First-principles data

In2Ga3P4As (space group Imm2), (100) surface, 4.0 Å film; DFT-HSE06; computed smallest valence-to-conduction band gap at the same k-point: 2.146 eV
PtPd2Ag6 (space group C2/m), Au substituting for Ag (next to 8 Ag, 1 Pd and 3 Pt), 16.7% Au; DFT-r2SCAN; length of lattice vector a: 8.964 Å; b-axis lattice constant: 4.051 Å; lattice constant c: 8.570 Å; ⟨d⟩ from the doped site to its 12 NNs: 2.865 Å; relative variation of the volume per atom: 0.256 %
Au4CoFe (space group Pm, monoclinic); DFT-HSE06; total magnetic moment per atom: 0.94 Bohr magnetons per atom
(010) NiRh2 surface (space group Pmmn, orthorhombic), 9.2 Å film; r²SCAN+rVV10 (remark: doubtful); total magnetic moment per atom: 0.64 Bohr magnetons per atom